When a (112̄0) slab of iron titanium sulfide FeTi₃S₆ in P3̄1c (outermost layer S (out of 3 S), subsurface 2 S (out of 3 S), FeTi₃, 3 S, 3 S and FeTi₃) is calculated with DFT-r2SCAN, the Δz of surface S (positive away from the slab center) is -0.04 Å.
We ran r²SCAN+rVV10 with HSE06 band edges on Ta_Cd in wurtzite CdSe in P6₃mc (at the chemical potential limit most favorable to the defect) (remark: further charges may be stable) and found that its midgap formation energy is 1.34 eV.